Simulation summary

Task: estimate the PBEsol ΔSCF on r²SCAN+rVV10 geometries result for a surface Si atom (bonded to 3 Si, and to Si of the adsorbate; level with the adsorbate-free surface's top heavy atom) beside the adsorbed product of the step Si-H* + SiH2(NEt2)2 → Si-SiH2(NEt2)* + HNEt2 on H–Si(100)(2×1) with one Si–H bond per dimer atom (coverage 0.85 per nm²) (remark: its lab check passed, but had no case like this; the product may have lower forms).
Answer: Si 2p3/2 core ionization energy (relative to the vacuum level of the surface with no adsorbate, calibrated using one experimental peak) 103.90 eV and Si 2p3/2 BE shift from the substrate signal -0.09 eV

Task: estimate the HSE06 ΔSCF on r²SCAN+rVV10 geometries result for a Si atom (in a molecule with no bond to the surface; bonded to H and 3 N) of intact adsorbed SiH(NMe2)3 on OH-terminated α-cristobalite SiO<sub>2</sub>(101) bearing 4.9 single Si–OH groups per square nanometer (coverage 0.61 per nm²) (remark: its lab check passed, but had no case like this).
Answer: Si 2p3/2 core ionization energy (relative to the vacuum level of the surface with no adsorbate, calibrated using one experimental peak) 106.27 eV and Si 2p3/2 BE shift from the substrate signal -2.42 eV